Calculated properties

With DFT-r2SCAN, we obtain for SrLa2CuO5 [P4/mmm] a net magnetization of 0.00 μ_B/atom.